r2SCAN run on wurtzite GaN in P63mc, interstitial W, net spin 0 μB at charge +4 and 1 μB at charge +3, in a metastable form at charge +4 (remark: such values missed their lab check) finished: luminescence band width at 0 K for capture of an electron by the defect with charge +4 = 0.36 eV
PBEsol run on Al-substituted polar orthorhombic ZrO2 with Al on 6.25% of cation sites and 1.56% of the O sites vacant to compensate it, stress-free, one Zr30Al2O63 SQS, monodomain, 1 = long axis, 3 = polarization direction with fluorite as the nonpolar reference (remark: not checked against measurements) finished: piezoelectric strain coefficient d31 = -2.9 pm/V, piezoelectric strain coefficient d32 = -4.8 pm/V, piezoelectric strain coefficient d15 = -5.5 pm/V, piezoelectric strain coefficient d24 = 18.3 pm/V
r2SCAN-D4//ωB97X-D3(BJ) run on the gas-phase ion-pair formation e⁻ + iPrNH2 → iPr⁺ + NH2⁻ + e⁻, parent molecule: isopropylamine (remark: not checked against measurements) finished: thermochemical onset at 0 K = 10.11 eV
r2SCAN run on amorphous Ga-Zn oxide (Ga:Zn = 2:1), O atom (bonded to 1 Ga and 2 Zn; to 1 Ga and 3 Zn without the defect; 3.19 Å from the defect) at an O vacancy (charge +2; the missing O was bonded to 1 Ga and 2 Zn; nearest metals Ga at 1.9 Å, Zn at 2.9 Å, Ga at 2.9 Å, Zn at 3.0 Å and Zn at 3.1 Å) (remark: not checked against measurements; a learned potential made the glass; without the cell's charged background, about 0.2 eV higher per unit of positive charge; with the core hole its sign may differ) finished: initial-state O 1s core-level binding energy shift relative to the O average in the defect-free film = -0.38 eV, initial-state O 1s core-level binding energy shift relative to the same atom in the defect-free structure = 0.35 eV
scalar-relativistic MP2 run on an isolated pair of neutral Br and Ta atoms, lowest electronic state found, classical scattering by the repulsive part of the potential, by centre-of-mass energy (remark: not checked against measurements; less sure, as one determinant describes the pair poorly) finished: transport cross-section σtr at E = 100 eV = 4.89 Å², transport cross-section σtr at E = 300 eV = 3.12 Å², transport cross-section σtr at E = 1000 eV = 1.74 Å²
r2SCAN+rVV10 run on P21/c HfO2 with 9.38% of the cations replaced by Sc and 9.38% by P, unstressed, disorder represented by a single Hf26Sc3P3O64 quasirandom cell finished: average Bader charge of Sc = 2.11 e, average Bader charge of Hf = 2.72 e, average Bader charge of P = 3.78 e, average Bader charge of O = -1.38 e
a collision-limit estimate on CCSD(T)//PBE0-D3(BJ) run on gas-phase reaction AlMe2(OMe) → AlMe2 + OMe (remark: not checked against measurements) finished: log₁₀ of the upper-bound high-pressure-limit rate coefficient in s⁻¹ at 200 °C = -36.3, log₁₀ of the upper-bound high-pressure-limit rate coefficient in s⁻¹ at 300 °C = -26.8, log₁₀ of the upper-bound high-pressure-limit rate coefficient in s⁻¹ at 400 °C = -20.1
transition-state theory on rev-vdW-DF2//r2SCAN+rVV10 run on clean (-111)-oriented slab of monoclinic ZrO2, ligand transfer O* + SOCl2 → O-SOCl* + Cl*, which hands Cl to a top Zr atom (originally bonded to 6 O), cell area 1.33 nm² (remark: not checked against measurements; the ligand ends on another atom) finished: log10 of the rate coefficient in s⁻¹ for crossing the activation barrier from the adsorbed state, 150 °C = 11.6, log10 of the rate coefficient in s⁻¹ for crossing the activation barrier from the adsorbed state, 250 °C = 11.8, log10 of the rate coefficient in s⁻¹ for crossing the activation barrier from the adsorbed state, 350 °C = 11.9
r2SCAN run on diamond cubic Si in Fd-3m, Zn on Si's site next to interstitial Cu, in its lowest form at each charge (remark: the spin is unsure; one charge would lose its carrier to a band) finished: ε(1+/0) − Ev = -0.07 eV, ∂(ε(+1/0) − E_VBM)/∂P = -4 meV/GPa, d(EC − ET)/dp, +1/0 level = -13 meV/GPa
PBEsol run on Cu at the Σ3 (112)[1-10] symmetric tilt grain boundary in fcc Al, one solute atom per 0.78 nm² (remark: only its sign in r2SCAN was checked against measurements) finished: change in ideal work of separation per segregant atom, Rice-Wang thermodynamic model, segregant at its most favourable site on either fracture surface (negative if embrittling) = 0.22 eV
ωB97M-V without VV10//ωB97X-D3(BJ) run on gaseous AsF2, name: arsenic difluoride (remark: not checked against measurements) finished: isotropic static electronic polarizability = 4.48 Å^3
r2SCAN on r2SCAN+rVV10 geometries run on α-cristobalite SiO2(101) with 4.9 single silanols per nm², C atom (in C4H11N2, which has no bond to the surface; bonded to 3 H and N; one of 2 alike) of reacted N,N'-dimethylacetamidine (turned into C4H11N2 (with H from the slab, with no bond to the surface)), coverage 0.61 per nm² (remark: other products may be lower) finished: ground-state Bader charge of C = 0.36 e, QTAIM charge of C in the presence of the core hole, including the hole's charge = -0.76 e, Bader electron gain ΔN of the adsorbate in response to core ionization (overestimates the transferred charge) = 0.08